| Compound | Symmetry | Functional | Result |
|---|---|---|---|
| YScNi₁₀ | Pmmm, #47 | r2SCAN | B0 170 GPa |
| Fe₅Rh₆Pt | Cmmm, #65 | r2SCAN | partial DOS of Fe 3d states at EF per eV and Fe atom 0.37; partial DOS of Rh 4d states at EF per eV and Rh atom 0.38; partial DOS of Pt 5d states at EF per eV and Pt atom 0.97 |
| La₅Ru₂Pd | I4/mcm, #140 | r2SCAN | enthalpy of formation -0.41 eV atom⁻¹ |
| (C₄H₄N₂)(C₂I₂F₄) | P-1, #2 | r2SCAN+rVV10 | EFG tensor eigenvalue Vzz for N -9.44 ×10²¹ V/m²; EFG asymmetry parameter η at the N site 0.48; N quadrupolar coupling constant CQ (absolute value) 4.66 MHz; highest-frequency N NQR line 4.05 MHz; EFG tensor eigenvalue Vzz for I 125 ×10²¹ V/m²; EFG asymmetry parameter η at the I site 0.01 |
| CsNiInCl₆ | P312, #149 | r2SCAN+U+rVV10 | volume per atom 30.5 Å³ per atom |
| Li₂BaThBr₈ | P2/m, #10 | r2SCAN+rVV10 | avg. Bader charge (Li) 0.91 e; avg. Bader charge (Ba) 1.59 e; avg. Bader charge (Th) 2.47 e; avg. Bader charge (Br) -0.73 e |
| Hf₆NiP₂ | P-62m, #189 | r2SCAN | ρλ product along the least favorable axis 42.5 ×10⁻¹⁶ Ω m² |
| xenotime YPO₄ | I4₁/amd, #141 | r2SCAN with spin–orbit coupling | energy separation of the spin-split valence bands 0.00 meV; valence-band spin-splitting strength αv 0.00 eV Å; conduction-band spin splitting Δc 0.00 meV; spin-splitting parameter α of the conduction band 0.00 eV Å |